Compound, Method, Remark, Static dielectric constant
amorphous Hf87Y13 oxide, DFT (r2SCAN), a learned potential made the glass, 19.833
amorphous In82Zn18 oxide, DFT (r2SCAN), a learned potential made the glass, 15.877
"amorphous S-As-Se (33 at.% As and 28 at.% Se, balance S)", DFT (r2SCAN), a learned potential made the glass, 8.120
amorphous Si58Ba21La21 oxynitride with 38% N, DFT (r2SCAN), a learned potential made the glass, 13.425
amorphous IZO (In:Zn = 77:23), DFT (r2SCAN), a learned potential made the glass, 15.484
amorphous (Hf0.67Si0.26Zr0.07)O2, DFT (r2SCAN), a learned potential made the glass, 14.175
amorphous Ta69Zr31 oxide, DFT (r2SCAN), a learned potential made the glass, 19.438
amorphous silicon lithium aluminum oxide (Si0.5Li0.32Al0.18O1.43), DFT (r2SCAN), a learned potential made the glass, 6.075
amorphous gallium indium aluminum tin oxide (Ga0.51In0.3Al0.11Sn0.08O1.54), DFT (r2SCAN), a learned potential made the glass, 12.734
amorphous silicon boron aluminum oxide (Si0.67B0.26Al0.07O1.835), DFT (r2SCAN), a learned potential made the glass, 3.964
amorphous Ta-Hf-O (cation ratio Ta:Hf = 76:24), DFT (r2SCAN), a learned potential made the glass, 18.527
amorphous Ge-doped SiO2 (17 cation % Ge), DFT (r2SCAN), a learned potential made the glass, 4.291
amorphous aluminum silicon phosphorus oxide (Al0.58Si0.25P0.17O1.795), DFT (r2SCAN), a learned potential made the glass, 5.840
amorphous IZO (Zn:In = 60:40), DFT (r2SCAN), a learned potential made the glass, 13.290
amorphous Ba31Si30Al26Mg13 oxide, DFT (r2SCAN), a learned potential made the glass, 9.581
"a-HfO2–Al2O3–ZrO2 (62.2 mol% HfO2, 22 mol% Al2O3, 15.9 mol% ZrO2)", DFT (r2SCAN), a learned potential made the glass, 16.450
amorphous Hf86Zr14 oxide, DFT (r2SCAN), a learned potential made the glass, 19.795
amorphous indium zinc hafnium tin oxide (In0.7Zn0.13Hf0.1Sn0.07O1.52), DFT (r2SCAN), a learned potential made the glass, 16.655
"amorphous Si:H (19 at.% H, mass density 2.269 g cm⁻³)", DFT (r2SCAN), a learned potential made the glass, 14.828
amorphous Hf25.1Al11.8O53.7N9.5, DFT (r2SCAN), a learned potential made the glass, 17.681
amorphous indium zinc hafnium tin oxide (In0.63Zn0.22Hf0.08Sn0.07O1.465), DFT (r2SCAN), a learned potential made the glass, 16.530
amorphous tantalum silicon tellurium oxide (Ta0.64Si0.3Te0.06O2.32), DFT (r2SCAN), a learned potential made the glass, 13.020
amorphous indium hafnium oxide (In0.75Hf0.25O1.625), DFT (r2SCAN), a learned potential made the glass, 17.363
"amorphous S-Ge (48 at.% Ge, balance S)", DFT (r2SCAN), a learned potential made the glass, 17.595